* hydroxylated monoclinic HfO2(-111), with 2.3 terminal OH and 2.3 bridging OH per nm², surface Hf atom (bonded to 6 O, and to N of the adsorbate; 1.8 Å below the adsorbate-free surface's top heavy atom; one of 2 alike) beside the adsorbed product of the step O-Hf(NEtMe)3* + O3 → O-Hf(NEtMe)2(NMeCHMe-OOOH)* (earlier: Hf(NEtMe)4 binds at O-H and loses NEtMe as HNEtMe), coverage 0.76 per nm²: PBEsol ΔSCF on r2SCAN+rVV10 geometries (remark: its lab check passed, but had no case like this; its calibration, in a metal, may not carry over; the product may have lower forms; less sure for a transition metal in a compound) core-level Hf 4f7/2 binding energy (from the vacuum level of the adsorbate-free surface, calibrated to one measured line) 20.98 eV